DFT results

| crystal | space group | system | functional | lowest ω<sub>opt</sub>(Γ) (< 0 if imaginary) [cm^-1] |
|---|---|---|---|---|
| Cd2SSe | P3m1 | - | DFT-r2SCAN | 37.74 |
| copper indium gallium oxide Cu<sub>2</sub>InGaO<sub>4</sub> | P-3m1 | - | DFT-r2SCAN | 32.45 |
| In<sub>3</sub>NP<sub>2</sub> | P3m1 | - | DFT-r2SCAN | 46.84 |
| rocksalt CsBr | Fm-3m | -4.5% biaxial strain parallel to (001) | DFT-PBE | 48.25 |
| Fe<sub>14</sub>CoNi intermetallic | Cmmm | - | SevenNet-0 (machine-learned potential) | 57.40 |
| yttrium scandium gallium nitride Y<sub>2</sub>Sc<sub>3</sub>GaN<sub>6</sub> | C2/m | - | DFT-r2SCAN | -75.59 |
| Mg3Hg3S5Se | P3m1 | - | PET-OMat-S (machine-learned potential) | 19.57 |
| strontium calcium tantalum oxide SrCaTa<sub>2</sub>O<sub>6</sub> | I-42m | - | MACE-MPA-0 (machine-learned potential) | -88.32 |
| Gd2O2Se | P-3m1 | -0.75% uniaxial strain along [0001] | DFT-PBEsol | 104.0 |
| Al<sub>2</sub>Cu intermetallic | P-3m1 | - | DFT (LDA) | 162.3 |
| Bi<sub>2</sub>Se<sub>2</sub>Te | - | 2D slab, biaxial in-plane strain ε = +2% | DFT-PBE | 37.78 |
| GeSi<sub>7</sub> | Cm | 1.5 GPa | GFN1-xTB (tight binding) | 78.91 |
| Ga<sub>2</sub>TeSe | - | 2D slab, ΔL/L<sub>0</sub> = +2% along the in-plane direction orthogonal to a shortest lattice vector, other dimensions clamped | SevenNet-l3i5+D3(BJ) (machine-learned potential) | 35.28 |
| L12 LaSn<sub>3</sub> | - | +2.25% uniaxial deformation along [001] | DFT (LDA) | 44.57 |
| B2 YZn | Pm-3m | -1% biaxial strain in the (111) plane | PET-MAD-S 1.6 (machine-learned potential) | 138.7 |
| zirconium tungsten nitride ZrWN<sub>2</sub> | P-3m1 | - | SevenNet-l3i5 (machine-learned potential) | 76.33 |